DFT results

Task: estimate the TASK on r2SCAN geometries result for Ga-site-doped GaAs (F-43m) with 3.4×10²⁰ Hf atoms per cm³ (1.56% of that sublattice) (periodically doped with neutral impurities, r2SCAN cell parameters from before doping, excluding SOC) (remark: not checked against measurements).
Answer: calculated first moment of the majority-spin Hf d-derived in-gap band, measured from the VBM 1.59 eV, calculated lower band edge of the majority-channel Hf d gap level with respect to the VBM 1.47 eV, calculated upper band edge of the in-gap Hf d level (majority spin) above the VB edge 1.69 eV, electron filling of the spin-majority Hf d-derived gap level 48 % and localisation on the Hf atom of the majority-spin in-gap Hf d band 64 %